Simulation summary

A neutral missing Se atom (site 5 of 5) in W3MoS3Se5 (P3m1) (36-atom cell, chemical potentials of the pure elements) was studied in PBEsol (remark: doubtful: it includes the strain energy of another functional's geometry), where its formation energy equals 2.9 eV.
Within PBEsol, a neutral P vacancy (site 3 of 3) in Ga8P3As3Sb2 (Pm) (32-atom cell, from the pure elements) is found to have a formation energy of 2.8 eV.
the beta-NaFeO2-type magnesium silicon nitride(100) surface (slab thickness = 5.3 Å) was studied in PET-MAD-S 1.6 (machine-learned potential), where its γ_surf equals 1.9 J/m².
Within PBEsol, a neutral Al vacancy (site 1 of 6) in CoPt3Al6 (P3m1) (30-atom cell) is found to have an avg. 1NN radial relaxation around the defect (+ outward, − inward) of -0.030 Å and a maximum host-atom displacement Δr_max of 0.118 Å.